Computed values

the gas-phase dissociative ionization e⁻ + Si(nPr)(OMe)3 → Si(OMe)3 + nPr⁺ (rearranged) + 2 e⁻ / B2GP-PLYP-D3(BJ)//ωB97X-D3(BJ) (remark: not checked against measurements) / thermochemical threshold Eth(0 K) 11.11 eV
reaction AsH2(OH)(g) + e⁻ → AsH(OH)⁻(g) + H(g) / r2SCAN-D4//ωB97X-D3(BJ) (remark: not checked against measurements) / thermochemical threshold Eth(0 K) 1.98 eV
gas-phase ion-pair formation e⁻ + InMe2(acac) → InMe2⁺ + acac⁻ + e⁻, acac: acetylacetonato / ωB97M-V//ωB97X-D3(BJ) (remark: not checked against measurements) / thermochemical threshold Eth(0 K) 7.22 eV
gas-phase dissociative ionization e⁻ + BMe3(PH3) → BMe3 + PH3⁺ + 2 e⁻ / ωB97M-V//ωB97X-D3(BJ) (remark: not checked against measurements) / thermochemical threshold Eth(0 K) 9.83 eV
electron-induced dipolar dissociation of gaseous SiOCl(OH) into O⁻ and SiCl(OH)⁺ / B2GP-PLYP-D3(BJ)//ωB97X-D3(BJ) (remark: not checked against measurements) / thermochemical threshold Eth(0 K) 13.47 eV
gas-phase dissociative electron attachment e⁻ + Ge(NHMe)(NEtMe) → Ge(NEtMe)⁻ + NHMe / ωB97M-V//ωB97X-D3(BJ) (remark: not checked against measurements; a ground state's spin is unsure) / thermochemical threshold Eth(0 K) 3.00 eV
the gas-phase dissociative ionization e⁻ + Ni(CO)3(OH2) → Ni(CO)3 + H2O⁺ + 2 e⁻ / ωB97M-V//ωB97X-D3(BJ) (remark: not checked against measurements) / thermochemical threshold Eth(0 K) 12.65 eV
gas-phase dissociative electron attachment e⁻ + Cu(OEt) → Cu + OEt⁻ / PBE0-D3(BJ)//ωB97X-D3(BJ) (remark: not checked against measurements) / thermochemical threshold Eth(0 K) 0.80 eV
the gas-phase dissociative electron attachment e⁻ + Ta(NMe2)2 → Ta(NMe2) + NMe2⁻ / B2GP-PLYP-D3(BJ)//ωB97X-D3(BJ) (remark: not checked against measurements; spin-contaminated) / thermochemical threshold Eth(0 K) 3.62 eV
electron-induced dipolar dissociation of gaseous HfCl2Br2 into Cl⁻ and HfClBr2⁺ / PBE0-D3(BJ)//ωB97X-D3(BJ) (remark: not checked against measurements) / thermochemical threshold Eth(0 K) 9.27 eV
reaction PtOF(g) + e⁻ → PtO⁻(g) + F(g) / B2GP-PLYP-D3(BJ)//ωB97X-D3(BJ) (remark: not checked against measurements; a ground state's spin is unsure) / thermochemical threshold Eth(0 K) 1.64 eV
gas-phase ion-pair formation e⁻ + SiMe3 → SiMe2⁺ + CH3⁻ + e⁻ / CCSD(T)//ωB97X-D3(BJ) (remark: not checked against measurements) / thermochemical threshold Eth(0 K) 10.44 eV
gas-phase DEA channel CoCl2(py) + e⁻ → CoCl2⁻ + py, py: pyridine / B2GP-PLYP-D3(BJ)//ωB97X-D3(BJ) (remark: not checked against measurements; spin-contaminated) / thermochemical threshold Eth(0 K) -1.32 eV
gas-phase dissociative electron attachment e⁻ + AlMe2(CH2SiMe3) → AlMe(CH2SiMe3) + CH3⁻ / r2SCAN-D4//ωB97X-D3(BJ) (remark: not checked against measurements) / thermochemical threshold Eth(0 K) 3.40 eV
gas-phase dissociative electron attachment e⁻ + AlH(OiPr) → Al(OiPr) + H⁻ / CCSD(T)//ωB97X-D3(BJ) (remark: not checked against measurements) / thermochemical threshold Eth(0 K) 0.70 eV
gas-phase dissociative electron attachment e⁻ + BMe(OEt) → BMe + OEt⁻ / ωB97M-V//ωB97X-D3(BJ) (remark: not checked against measurements) / thermochemical threshold Eth(0 K) 2.96 eV
gas-phase dissociative electron attachment e⁻ + In(allyl)3 → In(allyl)2⁻ + allyl / PBE0-D3(BJ)//ωB97X-D3(BJ) (remark: not checked against measurements) / thermochemical threshold Eth(0 K) -0.05 eV
the gas-phase dissociative ionization e⁻ + C2F → CF⁺ + C + 2 e⁻, parent molecule: fluoroethynyl radical / r2SCAN-D4//ωB97X-D3(BJ) (remark: not checked against measurements) / thermochemical threshold Eth(0 K) 14.87 eV
gas-phase dissociative ionization e⁻ + Mo(NtBu)(NMe2)2 → Mo(NtBu)(NMe2) + NMe2⁺ + 2 e⁻ / PBE0-D3(BJ)//ωB97X-D3(BJ) (remark: not checked against measurements; a ground state's spin is unsure; the ion is taken intact, though it has a lower isomer) / thermochemical threshold Eth(0 K) 11.55 eV
the gas-phase ion-pair formation e⁻ + NiPr2 → CH3CHNCH(CH3)2⁺ + CH3⁻ + e⁻, parent molecule: diisopropylaminyl radical / ωB97M-V//ωB97X-D3(BJ) (remark: not checked against measurements) / thermochemical threshold Eth(0 K) 9.20 eV
gas-phase dissociative ionization e⁻ + EtPO3H2 → CH2P(O)(OH)2 + CH3⁺ + 2 e⁻, parent molecule: ethylphosphonic acid / CCSD(T)//ωB97X-D3(BJ) (remark: not checked against measurements) / thermochemical threshold Eth(0 K) 13.64 eV
gas-phase dissociative electron attachment e⁻ + GaMe2(OSiMe3) → GaMe2⁻ + OSiMe3 / ωB97M-V//ωB97X-D3(BJ) (remark: not checked against measurements) / thermochemical threshold Eth(0 K) 3.85 eV
capture of a free electron by vapor-phase Rh(SiH3)(CO)3 with dissociation to Rh(SiH3)(CO)2⁻ + CO / PBE0-D3(BJ)//ωB97X-D3(BJ) (remark: not checked against measurements) / thermochemical threshold Eth(0 K) -0.22 eV
gas-phase dissociative ionization e⁻ + Y(vinyl)Cl2 → YCl2 + C2H3⁺ + 2 e⁻ / PBE0-D3(BJ)//ωB97X-D3(BJ) (remark: not checked against measurements) / thermochemical threshold Eth(0 K) 12.10 eV